Calculated properties

At the DFT (r2SCAN) level, F on N's site with added H near the interface of Si3N4 on the polar faces of GaN (distance from interface 1 1.2 Å, within GaN, (0001) Ga-face in contact with Si₃N₄) (remark: one site in one model; includes a wider rearrangement of the stack; its rebonding leaves an atom further out short of a bond; not checked against measurements) shows an E_b(H) at constant q = 0 (vs. free H atom, E_b > 0 means bound) of 0.79 eV.
According to hybrid DFT (HSE06), the near-interfacial Pt_Si defect with H incorporated in Si₃N₄-on-Si(001) (in the silicon, 3.9 Å away from interface 1) (remark: one site in one model; not checked against measurements) has an E_b(H) at constant q = +1 (vs. free H atom, E_b > 0 means bound) of 2.27 eV, an E_b(H) at constant q = 0 (vs. free H atom, E_b > 0 means bound) of 2.05 eV, an E_b(H) at constant q = -1 (vs. free H atom, E_b > 0 means bound) of 2.43 eV, an E_b(H) at constant q = -2 (vs. free H atom, E_b > 0 means bound) of 2.46 eV, a binding energy E_b with respect to a free H atom (E_F at the Si VBM, E_b > 0 if bound) of 2.27 eV and an energy required to remove H as a free atom with E_F at the center of the Si bandgap of 2.08 eV.